First-principles data

Q: What does r²SCAN ΔSCF on r²SCAN+rVV10 geometries give for a surface Hf atom (bonded to 6 O, and to O of the adsorbate; 1.1 Å below the adsorbate-free surface's top heavy atom) beside the adsorbed product of the step O-H* + MoO2Cl2 → O-MoO2Cl* + HCl on hydroxylated (001) surface of monoclinic HfO2 with 7.6 bridging OH groups per nm² (coverage 0.95 per nm²) (remark: its lab check passed, but had no case like this; the product may have lower forms; less sure for a transition metal in a compound)?
A: The Hf 4f7/2 chemical shift referenced to the substrate's own Hf 4f7/2 line is -0.14 eV, the initial-state Hf 4f7/2 chemical shift referenced to the substrate signal is -0.29 eV and the screening component of the substrate-referenced hafnium 4f7/2 binding-energy shift is 0.15 eV.

Q: What does DFT (PBEsol) give for polar orthorhombic (Pca21) Hf0.5Zr0.5O2 with La on 3.12% of the cation sites and F on 1.56% of the anion sites (stress-free, one quasi-random Zr16Hf15LaO63F cell, single domain, axis 1 the long one and 3 along the polarization as counted from fluorite) (remark: not checked against measurements)?
A: The piezoelectric coefficient e33 is -1.49 C m⁻², the piezoelectric coefficient e31 is -1.60 C m⁻², the piezoelectric coefficient e32 is -1.56 C m⁻², the piezoelectric coefficient e15 is -0.25 C m⁻² and the piezoelectric coefficient e24 is 0.74 C m⁻².

Task: estimate the PBE0-D3(BJ)//ωB97X-D3(BJ) result for dissociative electron attachment to gas-phase NbH5 yielding NbH4⁻ + H (remark: not checked against measurements).
Answer: thermodynamic energy threshold E_thr at 0 K 0.53 eV

Task: estimate the rev-vdW-DF2 result for the elementary step SiH3Br* + * → SiH2Br* + H* on tetragonal WSi2(112) with Si termination (remark: not checked against measurements).
Answer: ΔE_rxn (species adsorbed separately) -1.18 eV

Task: estimate the optB88-vdW//rev-vdW-DF2 result for the reaction Al(C2H5)(Cp)* → Al(Cp)* + C2H5* on Al/Co-terminated CoAl(110) (remark: the same calculation in rev-vdW-DF2 missed its lab check).
Answer: forward activation barrier from the adsorbed reactant 1.11 eV

Task: estimate the hybrid DFT (HSE06) result for the Si(In)–O(i) center in bixbyite In2O3 (charge 0, spin 1/2, on the In site with 6 O at a mean 2.19 Å, about C1 symmetry, nucleus: In with 6 O at 2.09 to 2.29 Å, 2.25 Å from the atom with the most spin) (remark: this charge is never the stable one; the isotropic part lacks core polarization).
Answer: ¹¹⁵In hyperfine A-tensor eigenvalue with the smallest absolute value -70.0 MHz, indium-115 hyperfine tensor eigenvalue with the second-largest absolute value -71.2 MHz and largest-magnitude principal component of the indium-115 hyperfine interaction -77.8 MHz

Task: estimate the r²SCAN + SOC + Boltzmann transport with a constant mean free path result for Li3Ga2 [R-3m, No. 166] (r2SCAN structure) (remark: the same calculation in r2SCAN missed its lab check).
Answer: Hall carrier concentration nH at 295 K (from the magnitude of the mean RH) 1.96 ×10²² cm⁻³ and carrier Hall mobility normalised to a mean free path of 1 nm at 295 K 2.04 cm² V⁻¹ s⁻¹

Q: What does transition-state theory on r²SCAN+rVV10 give for the reaction Mo(CO)6 → Mo(CO)5* + CO* at a full inhibitor layer of thiophene (bound by thiophene → C4H4S*; 2.7 per nm²), less one molecule per cell, on bare W(110) (1.48 nm² cell, gas at 10 Pa) (remark: not checked against measurements; an upper limit; with estimated vibrations)?
A: The log10 of the reaction probability at 250 °C is 0.0.

Q: What does ωB97X-D3(BJ) give for the gas-phase reaction Si(CH3)3(NHSi(CH3)3) + Si(O)(OSiH3)3 → Si(CH2)(CH3)2(NHSi(CH3)3) + Si(OH)(OSiH3)3 (second reactant: a molecular model of a non-bridging oxygen, which is an Si-O radical; surface modeled: silica)?
A: The r(O–H) for the bond formed in the second product is 0.96 Å, the Mayer bond order between the newly bonded O and H atoms in the second product is 0.93 and the Hirshfeld net atomic charge on the oxygen atom at the site of reaction in the second product is -0.31 e.

Q: What does ωB97M-V//ωB97X-D3(BJ) give for the gas-phase DEA process e⁻ + Zn(OAc) → Zn + OAc⁻ (remark: not checked against measurements)?
A: The thermodynamic energy threshold E_thr at 0 K is -1.14 eV.

Task: estimate the transition-state theory on r²SCAN+rVV10 result for the reaction N-H* + Hf(MeCp)2Me2 → N-Hf(MeCp)2Me* + CH4 (Hf(MeCp)2Me2 = dimethylbis(methylcyclopentadienyl)hafnium) on amorphous Si3N4 with 4.3 NH2 and 4.3 NH per nm² (2.33 nm² cell, gas at 10 Pa) (remark: this method missed its lab check on sticking probabilities; its edge-sharing tetrahedra may be unusually reactive; one patch of a glass that a learned potential made; the slab has a lower form).
Answer: log10 of the site-normalised net rate (s⁻¹) at 150 °C, parallel reactions not considered -5.0, log10 of the site-normalised net rate (s⁻¹) at 250 °C, parallel reactions not considered -4.6, log10 of the site-normalised net rate (s⁻¹) at 350 °C, parallel reactions not considered -4.4 and log10 of the site-normalised net rate (s⁻¹) at 450 °C, parallel reactions not considered -4.2

Q: What does optB88-vdW//rev-vdW-DF2 give for AlHF* → AlH* + F* on the Al-terminated Al3Ti(110) surface (remark: the same calculation in rev-vdW-DF2 missed its lab check)?
A: The forward activation barrier from the adsorbed reactant is 0.53 eV.

Task: estimate the ωB97X-D3(BJ) result for the transition state of the gas-phase reaction HN(CH3)2 + SiCl(OSiH3)3 → HCl + Si(OSiH3)3(N(CH3)2) (singlet path, step 2 of 2; second reactant: a molecular model of a chloride; surface modeled: silica).
Answer: unsigned imaginary frequency νi 169 1/cm and overall charge on the first reactant's atoms by Hirshfeld (stockholder) partitioning 0.19 e

Task: estimate the LAK on r²SCAN geometries result for a Zn atom (bonded to 4 O; to 3 O without the defect; 2.08 Å from the defect) at an O vacancy (charge +2; the missing O was bonded to 1 In and 3 Zn; nearest metals Zn at 1.9 Å, Zn at 2.1 Å, In at 2.6 Å, Zn at 2.9 Å and Ga at 3.3 Å) in amorphous InGaZnO4 cooled from the melt at 270 K/ps (remark: such values missed their lab check; a learned potential made the glass; includes a lasting rearrangement of the glass).
Answer: ⁶⁷Zn NMR quadrupolar coupling parameter C_Q 29.0 MHz

Task: estimate the ωB97X-D3(BJ) result for the transition state of the gas-phase reaction Al(CH3)3 + cyclo[NHSiH2NHSiH2] → Al(cyclo[NSiH2NHSiH2])(CH3)2 + CH4 (singlet path; second reactant: a molecular model of a silazane ring of two Si; surface modeled: silicon nitride).
Answer: length of the forming H–C bond 1.48 Å and Mayer bond order between the bond-forming H and C atoms 0.42

Q: What does transition-state theory on rev-vdW-DF2//r²SCAN+rVV10 give for the reaction O-H* + TaCl5 → O-TaCl4* + HCl at a full inhibitor layer of (dimethylamino)trimethylsilane (bound by SiMe3(NMe2) + H* → SiC3H9* + C2H7N; 2.8 per nm²), less one molecule per cell, on amorphous SiO2 with 4.1 OH per nm² (1.45 nm² cell, gas at 10 Pa) (remark: not checked against measurements; one patch of a glass that a learned potential made; the slab has a lower form; with estimated vibrations)?
A: The Ea(from adsorbed state, 400 °C) in the Arrhenius rate law is 0.80 eV, the log10 of the surface reaction rate constant relative to the adsorbed state, k in s⁻¹, T = 400 °C is 7.2, the log10 of the reverse rate constant in s⁻¹ at 400 °C is 8.8, the Ea for desorption of the gaseous product (Arrhenius, 400 °C) is 0.22 eV, the log10 of the first-order rate constant for desorption of the gaseous product in s⁻¹ at 400 °C is 12.5 and the log10 of the reaction probability at 400 °C is -5.7.

Task: estimate the DFT (r2SCAN) result for the hop of a single Fe impurity into an adjacent Cu vacancy in Cu [Fm-3m, No. 225] (2.53 Å jump with fractional vector 0, 0.5, 0.5) (remark: not checked against measurements).
Answer: saddle-point energy relative to the initial state 0.70 eV

Task: estimate the RPBE on rescaled rev-vdW-DF2 geometries result for one sulfur atom incorporated in MnP-type RhSi at the rhodium lattice site 0.8 Å below the (011) surface terminated by silicon (axes b < a < c, S relaxes off the site) (remark: the same calculation in rev-vdW-DF2 missed its lab check on pure metals).
Answer: ΔE for host + H2S(g) → host with S replacing one Rh + H2(g) + Rh(s) 1.79 eV and segregation energy E_seg with respect to the same type of site at a depth of 3.3 Å (negative if this site is favoured) -1.40 eV

Q: What does DFT (PBEsol) give for Al2O3 [R-3c, No. 167] (corundum-type structure, in compression along [10-10], other stresses relaxed)?
A: The compressive load per unit instantaneous area at 0.8% axial shortening is 3.24 GPa, the compressive load per unit instantaneous area at 2% axial shortening is 8.36 GPa, the compressive load per unit instantaneous area at 4% axial shortening is 17.4 GPa, the compressive load per unit instantaneous area at 6% axial shortening is 27.5 GPa, the compressive load per unit instantaneous area at 8% axial shortening is 38.0 GPa and the compressive load per unit instantaneous area at 10% axial shortening is 49.5 GPa.

Q: What does LDA on r²SCAN geometries give for the coherent twin boundary on (111) in AlAs [F-43m] (a rotation twin, under 2% tensile biaxial strain in the plane)?
A: The potential energy offset for electrons across the fault, cation-face side minus anion-face side is 0.031 eV.

Q: What does r²SCAN+rVV10 give for a 5-atom W cluster on bare WC(0001), ending in W (lowest form found, unreacted with the surface) (remark: this method missed its lab check)?
A: The average adatom–adatom binding energy per atom of the cluster, isolated-adatom reference (positive = attractive) is 0.67 eV, the E_f/atom, referenced to the bulk metal is 1.55 eV, the cluster binding energy per atom with respect to atoms in vacuum (> 0 if bound) is 6.80 eV and the E_3 + E_2 − EN (adsorbed clusters, N the total number of atoms) is 1.82 eV.

Task: estimate the rev-vdW-DF2 result for the reaction Ti(NH2)I* → Ti(NH)I* + H* on N/Ti-terminated TiN(100) (remark: this method missed its lab check; the barrier may be too low, as DFT didn't follow the whole path).
Answer: forward activation barrier from the adsorbed reactant 0.78 eV

Task: estimate the RPBE + a wind-force scattering model result for the hop of a single Ti impurity into an adjacent Rh vacancy in Rh [Fm-3m, No. 225] (2.69 Å jump with fractional vector 0, 0.5, 0.5) (remark: the same calculation in r2SCAN missed its lab check; its sign is often wrong in transition metals).
Answer: K (= Z*w·ρ, j ∥ jump direction, negative along the electron flow) 79 μΩ cm

Q: What does harmonic transition-state theory on RPBE//rev-vdW-DF2 give for SiI2CH2CHCH2* → SiICH2CHCH2* + I* on the Si-terminated CoSi2(111) surface?
A: The decadic logarithm of the forward rate coefficient in s⁻¹ at 200 °C is 10.4, the decadic logarithm of the forward rate coefficient in s⁻¹ at 300 °C is 10.8, the decadic logarithm of the forward rate coefficient in s⁻¹ at 400 °C is 11.0 and the log10 of the reverse reaction rate per site in s⁻¹ at unit coverages and 300 °C is 7.9.